With HSE06, we obtain for tetragonal Ir2 Pt1 Rh1 [No. 119] a density of states within about 0.2 eV of the Fermi energy of 0.773 states/eV per atom and a mean magnitude of the group velocity on the Fermi surface of 5.950 10⁵ m/s. Calculations on HfPtSi [P63mc] with LDA (VWN) yield a density of states within about 0.2 eV of the Fermi energy of 0.230 states/eV per atom. Calculations on cubic Au2 Ga1 Mn1 [No. 225] (-1.2% axial strain in the [110] direction) with LDA yield a density of states within about 0.2 eV of the Fermi energy of 0.432 states/eV per atom, a mean magnitude of the group velocity on the Fermi surface of 7.377 10⁵ m/s, a spin polarization around the Fermi energy of -17.05 % and a maximum spin magnetic moment on a single atom of 3.671 μ_B. With HSE06, we obtain for hexagonal Co1 Ni2 Zn3 Zr3 [No. 189] a density of states within about 0.2 eV of the Fermi energy of 0.572 states/eV per atom, a spin polarization around the Fermi energy of 4.46 % and a maximum spin magnetic moment on a single atom of 1.514 μ_B.